Computed values

[r²SCAN] Ti2NbNi [No. 123]: unscreened Drude plasma energy = 5.09 eV, lowest unscreened intraband plasma energy over electric-field directions = 3.47 eV, lowest-energy plasmon = 12.36 eV, −Re(ε)/Im(ε) at a wavelength of 633 nm = 0.31, solar absorptivity of the opaque material = 34 %, visible light transmittance of a 10 nm film = 23 %
[r²SCAN] MgNiZn3 [P1]: unscreened Drude plasma energy = 4.78 eV, lowest unscreened intraband plasma energy over electric-field directions = 4.03 eV, lowest-energy plasmon = 12.90 eV, −Re(ε)/Im(ε) at a wavelength of 633 nm = 0.15, solar absorptivity of the opaque material = 34 %, visible light transmittance of a 10 nm film = 17 %
[r²SCAN] Zr3Rh4Zn [No. 166]: unscreened Drude plasma energy = 4.31 eV, lowest unscreened intraband plasma energy over electric-field directions = 4.21 eV, lowest-energy plasmon = 12.99 eV, solar absorptivity of the opaque material = 48 %, visible light transmittance of a 10 nm film = 33 %, bandwidth of hyperbolic dispersion = 0.00 eV
[r²SCAN] Ta4Nb3W [No. 53]: unscreened Drude plasma energy = 7.74 eV, lowest-energy plasmon = 22.48 eV, −Re(ε)/Im(ε) at a wavelength of 633 nm = 0.06, solar absorptivity of the opaque material = 33 %, visible light transmittance of a 10 nm film = 28 %, bandwidth of hyperbolic dispersion = 0.00 eV
[r²SCAN] Ru3ZnAl4 [No. 123]: unscreened Drude plasma energy = 4.55 eV, lowest unscreened intraband plasma energy over electric-field directions = 3.52 eV, lowest-energy plasmon = 21.83 eV, solar absorptivity of the opaque material = 43 %, visible light transmittance of a 10 nm film = 30 %, bandwidth of hyperbolic dispersion = 0.00 eV
[r²SCAN] ordered Zr0.5Ti0.5As [No. 186]: unscreened Drude plasma energy = 2.62 eV, lowest unscreened intraband plasma energy over electric-field directions = 2.04 eV, lowest-energy plasmon = 19.15 eV, −Re(ε)/Im(ε) at a wavelength of 633 nm = 0.05, solar absorptivity of the opaque material = 47 %, visible light transmittance of a 10 nm film = 32 %
[r²SCAN] NbW2Mo [No. 71]: unscreened Drude plasma energy = 7.24 eV, lowest unscreened intraband plasma energy over electric-field directions = 7.16 eV, lowest-energy plasmon = 10.70 eV, −Re(ε)/Im(ε) at a wavelength of 633 nm = 0.07, solar absorptivity of the opaque material = 36 %, visible light transmittance of a 10 nm film = 18 %
[r2SCAN+rVV10] Y6AuTe3S2 [No. 12]: unscreened Drude plasma energy = 2.38 eV, lowest-energy plasmon = 15.76 eV, solar absorptivity of the opaque material = 56 %, visible light transmittance of a 10 nm film = 52 %, bandwidth of hyperbolic dispersion = 0.00 eV, mean imaginary dielectric constant ε₂ due to interband transitions at wavelengths of 800 to 2500 nm = 24
[r²SCAN] Sr4ZnGa3 [Imm2]: unscreened Drude plasma energy = 2.69 eV, lowest unscreened intraband plasma energy over electric-field directions = 1.96 eV, lowest-energy plasmon = 10.55 eV, −Re(ε)/Im(ε) at a wavelength of 633 nm = 0.14, solar absorptivity of the opaque material = 47 %, visible light transmittance of a 10 nm film = 37 %
[r²SCAN] Ca2NiCuAs2 [No. 187]: unscreened Drude plasma energy = 3.57 eV, lowest unscreened intraband plasma energy over electric-field directions = 0.64 eV, lowest-energy plasmon = 14.15 eV, solar absorptivity of the opaque material = 58 %, visible light transmittance of a 10 nm film = 46 %, bandwidth of hyperbolic dispersion = 0.33 eV
[r²SCAN] TaV2Ru [No. 216]: unscreened Drude plasma energy = 4.95 eV, lowest-energy plasmon = 10.79 eV, −Re(ε)/Im(ε) at a wavelength of 633 nm = 0.22, solar absorptivity of the opaque material = 36 %, visible light transmittance of a 10 nm film = 15 %, mean imaginary dielectric constant ε₂ due to interband transitions at wavelengths of 800 to 2500 nm = 48
[r²SCAN] Ru2AlSi [No. 225]: unscreened Drude plasma energy = 6.74 eV, lowest-energy plasmon = 1.74 eV, optical transparency window width ΔE above the plasmon = 0.00 eV, solar absorptivity of the opaque material = 43 %, visible light transmittance of a 10 nm film = 52 %, mean imaginary dielectric constant ε₂ due to interband transitions at wavelengths of 800 to 2500 nm = 2.2
[r²SCAN] Ca2PtAl3 [R-3m]: unscreened Drude plasma energy = 5.12 eV, lowest unscreened intraband plasma energy over electric-field directions = 4.99 eV, lowest-energy plasmon = 13.94 eV, −Re(ε)/Im(ε) at a wavelength of 633 nm = 0.74, solar absorptivity of the opaque material = 33 %, visible light transmittance of a 10 nm film = 33 %
[r²SCAN] HfTi2Pd2 [No. 139]: unscreened Drude plasma energy = 4.24 eV, lowest unscreened intraband plasma energy over electric-field directions = 2.83 eV, lowest-energy plasmon = 11.45 eV, −Re(ε)/Im(ε) at a wavelength of 633 nm = 0.24, solar absorptivity of the opaque material = 37 %, visible light transmittance of a 10 nm film = 20 %
[r²SCAN] Ca4RuIr2 [No. 12]: unscreened Drude plasma energy = 3.80 eV, lowest unscreened intraband plasma energy over electric-field directions = 1.74 eV, lowest-energy plasmon = 9.55 eV, solar absorptivity of the opaque material = 54 %, visible light transmittance of a 10 nm film = 30 %, bandwidth of hyperbolic dispersion = 0.35 eV
[r²SCAN] Y5AuGa2 [No. 140]: unscreened Drude plasma energy = 1.80 eV, lowest unscreened intraband plasma energy over electric-field directions = 1.50 eV, lowest-energy plasmon = 13.19 eV, −Re(ε)/Im(ε) at a wavelength of 633 nm = 0.58, solar absorptivity of the opaque material = 43 %, visible light transmittance of a 10 nm film = 43 %